Q: What does PBEsol on rescaled r2SCAN geometries (VASP) give for P on Si's site at the single Shockley stacking fault (3,1) on (0001) in SiC in P63mc (4H polytype, Zhdanov numbers counted towards the Si face, charge +1, relative to its cubic site in the bulk on the polar fault's lower-energy side) (remark: not checked against measurements; uncertain by about 0.005 eV from the potential step across the fault)?
A: The site energy at 0.9 Å from the fault center toward the anion face (cubic stacking) is 0.039 eV, the E_site at d = 1.6 Å from the fault center (cation-face side, hexagonal layer) is 0.115 eV and the site energy at 3.5 Å from the fault center toward the anion face (cubic stacking) is -0.001 eV.